FeRu3Al4 in I4/mmm was studied in r2SCAN (remark: metallic, and in good metals electrons carry most of the heat), where its B/G equals 1.82, its speed of sound (longitudinal) equals 6.77 km/s, its speed of sound (transverse waves) equals 3.81 km/s, its mean sound speed equals 4.24 km/s, its T_Debye equals 534 K and its lower limit of lattice thermal conductivity equals 1.4 W/mK. pyrochlore Y2Ti2O7 was studied in r2SCAN, where its B/G equals 1.84, its speed of sound (longitudinal) equals 8.40 km/s, its speed of sound (transverse waves) equals 4.71 km/s, its mean sound speed equals 5.25 km/s, its T_Debye equals 688 K and its lower limit of lattice thermal conductivity equals 1.9 W/mK.